Simulation summary

The point defect Zr_Ga in ZnInGaO4 (indium gallium zinc oxide) in R3m, #160 (ordered model, q = +1, n_def = 1×10²⁰ cm⁻³, T = 300 K, BTE-RTA without phonon-carrier scattering) was studied in r2SCAN + T-matrix and Boltzmann transport (remark: this method missed its lab check on dopants that give free carriers; the defect's scattering is probably a little low; the real, disordered material conducts heat much less well), where its phonon mean free path (below which 50% of the heat is carried) equals 170 nm.